Q: What does ωB97M-V/SMD//B3LYP-D4 with 12 explicit outer waters give for aqueous [Ru(OH)5(H2O)]⁻ (octahedral, triplet)?
A: The mean total intrinsic atomic orbital charge on the outer waters is -0.43 e.

Q: What does HSE06 give for a N vacancy defect (Vac(N)) in wurtzite AlN [P6₃mc, hexagonal] (energetically preferred configuration in each charge state) (remark: not checked against measurements)?
A: The transition level above valence band (+1/0) is 4.24 eV, the pressure coefficient of the transition level's height above the valence band (+1/0) is 1 meV/GPa and the pressure coefficient of the transition level's depth below the conduction band (+1/0) is 42 meV/GPa.